Simulation summary

| Compound | System | Functional | Density of states within about 0.4 eV of the Fermi level [states/eV per atom] |
|---|---|---|---|
| Zr3AlC2 MAX phase | Ti-on-Al substitution, 1/6 substitution | r²SCAN | 0.367 |